Calculated properties

Crystal	Space group	Case	Functional	B$_0$ [GPa]
Rb$_2$GeH$_5$F	I4mm	on the lattice of Rb2SiH5F	DFT-r2SCAN	21
Cu$_3$Mo$_{13}$	Amm2	-	EAM (force field)	204
Rh$_6$AgAuZn$_4$	I4/mmm	-	DFT-PBEsol	199
Mg3Zn3S4Te2	P3m1	-	DFT-PBEsol	55
Cd$_2$SeO	P$\bar{4}$m2	-	MACE-MPA-0 (machine-learned potential)	57
Hg3BeTe4	R3m	-	DFT-r2SCAN	43
Pt$_2$IrNiSi$_4$	Pm	-	MACE-MPA-0 (machine-learned potential)	190
Ti$_8$NiHg$_3$	P4/mmm	-	DFT-PBEsol	126